When Sn3AlNb2 in Fdd2, orthorhombic is calculated with PET-MAD-S 1.6 (machine-learned potential), the lowest Γ-point phonon frequency excluding acoustic modes (imaginary reported as negative) is 34.33 1/cm.
When Al6CuNi2Pt3 in Cmmm, orthorhombic is calculated with DFT (PBEsol), the near-Fermi-level density of states (DOS, window half-width ≈ 0.4 eV) is 0.349 states/eV per atom.
When PtPdSe2O6 in P-1, triclinic (-3% [001] uniaxial strain, lateral dimensions fixed) is calculated with r2SCAN+rVV10, the harmonic average of the effective mass of holes over crystal directions is 1.976 m_0.
When Ni12PtFeCo4 in P-1, triclinic (uniaxial [100] strain of +2%) is calculated with HSE12, the calculated band gap E_g is 0.00 eV.
When Al4CuCo3 in Pmmm, orthorhombic is calculated with MS-PBEl (remark: doubtful: it includes the strain energy of another functional's geometry), the formation energy per atom is -0.55 eV atom⁻¹.
We ran PET-OMat-S (machine-learned potential) on HfZr2C2 in P3m1 (remark: without LO-TO splitting) and found that its ω_max(Γ) is 606 1/cm.
When VW2Te4Se2 in P3m1, trigonal is calculated with hybrid DFT (HSE06), the calculated band gap E_g is 0.00 eV.
When AlPdGd in Pnma, orthorhombic is calculated with PBEsol+SOC, the near-Fermi-level density of states (DOS, window half-width ≈ 0.4 eV) is 0.855 states/eV per atom, the largest atomic spin magnetic moment is 6.779 μ_B and the max. abs. orbital moment on a single atom is 0.061 μ_B.
When Cu4PtPd3 in P4/mmm, tetragonal (P4/mmm-type order, 50% pairs of dissimilar atoms) is calculated with DFT (r2SCAN), the volumetric mass density is 12.03 g cm⁻³ and the avg. NN distance r_NN is 2.582 Å.
When Al2Ni in Fm-3m, cubic is calculated with DFT (PBEsol), the C44 is 53.40 GPa, the VRH Poisson's ratio is 0.302, the longitudinal wave velocity of the polycrystalline aggregate is 6.825 km/s, the S-wave velocity of the polycrystalline material is 3.634 km/s and the θ_D from elastic constants is 490.8 K.
When GaAlPd5Mg in I4mm, tetragonal is calculated with DFT (LDA) (remark: doubtful: it includes the strain energy of another functional's geometry), the formation energy per atom is -0.71 eV atom⁻¹.
We ran DFT (PBEsol) on Pb5Sn3 in P4/mmm and found that its B_0 is 51 GPa.